We ran DFT (PBEsol) on MgCd4Te5 (R3m) (+0.75% uniaxial strain along [1-100]) and found that its lowest ω_opt(Γ) (< 0 if imaginary) is 20.33 cm⁻¹.

We ran HSE06 hybrid DFT on AlB2-type TaB2 (P6/mmm) and found that its lowest ω_opt(Γ) (< 0 if imaginary) is 408.4 cm⁻¹.

When BaAl2O4 (P6322) (-0.75% uniaxial strain along [1-100]) is calculated with r2SCAN meta-GGA, the lowest ω_opt(Γ) (< 0 if imaginary) is 63.73 cm⁻¹.

We ran r2SCAN+D3(BJ) on monoclinic ordered InTeBr0.5I0.5 (Cm, No. 8) and found that its lowest ω_opt(Γ) (< 0 if imaginary) is 21.10 cm⁻¹.

We ran HSE12 on rhombohedral SrNi2Al (R-3m, No. 166) and found that its lowest ω_opt(Γ) (< 0 if imaginary) is 76.80 cm⁻¹.

When tetragonal AgY2ScC (P4/mmm, No. 123) is calculated with PET-MAD-S 1.6 (machine-learned potential), the lowest ω_opt(Γ) (< 0 if imaginary) is 73.49 cm⁻¹.

We ran HSE06 hybrid DFT on hexagonal ordered Ca2NCl0.5I0.5 (P-6m2, No. 187) ([11-20] axis strained uniaxially by -2%) and found that its lowest ω_opt(Γ) (< 0 if imaginary) is 59.96 cm⁻¹.

When cubic Co2FeSi (Fm-3m, No. 225) is calculated with PET-OMat-S (machine-learned potential), the lowest ω_opt(Γ) (< 0 if imaginary) is 211.0 cm⁻¹.

When Al2BP2As (I-4m2) is calculated with r2SCAN meta-GGA, the lowest ω_opt(Γ) (< 0 if imaginary) is 108.2 cm⁻¹, the orientation-averaged phonon thermal conductivity at 300 K is 30.16 W m-1 K-1, the lattice thermal conductivity perpendicular to the c axis at 300 K is 35.09 W m-1 K-1 and the lattice thermal conductivity (κxx + κyy + κzz)/3 at 300 K with one isotope per element is 30.32 W m-1 K-1.

When orthorhombic ordered ZnS0.25Se0.5Te0.25 (Pmm2, No. 25) (shear strain of +3.6% between the [100] and [010] directions) is calculated with r2SCAN meta-GGA, the lowest ω_opt(Γ) (< 0 if imaginary) is 52.98 cm⁻¹.

We ran PET-OMat-S (machine-learned potential) on orthorhombic TaIr2B4 (Immm, No. 71) (lattice parameters set to TaCo2B4 values) and found that its lowest ω_opt(Γ) (< 0 if imaginary) is 127.1 cm⁻¹.

When InAl2P2As (I-4m2) is calculated with MACE-MPA-0 (machine-learned potential), the lowest ω_opt(Γ) (< 0 if imaginary) is 84.75 cm⁻¹.

We ran DFT (PBEsol) on orthorhombic BeHg2O3 (Imm2, No. 44) and found that its lowest ω_opt(Γ) (< 0 if imaginary) is 18.00 cm⁻¹.

We ran DFT (PBEsol) on triclinic ordered In0.5Al0.25Ga0.25Se (P1, No. 1) and found that its lowest ω_opt(Γ) (< 0 if imaginary) is 35.38 cm⁻¹.

When fluorite-type PtAl2 is calculated with HSE06 hybrid DFT, the lowest ω_opt(Γ) (< 0 if imaginary) is 235.6 cm⁻¹.

When rhombohedral BSiPN4 (R3, No. 146) ((10-10) in-plane biaxial strain of +3%) is calculated with DFT (PBEsol), the lowest ω_opt(Γ) (< 0 if imaginary) is 229.2 cm⁻¹, the mean high-frequency relative permittivity is 3.868 and the static refractive index n(0) averaged over directions is 1.967.